Q: What does DFT-r2SCAN give for a random alloy of Ba0.2Sr1.8CuO3 (space group Immm)?
A: The V/N is 14.7 Å³/atom.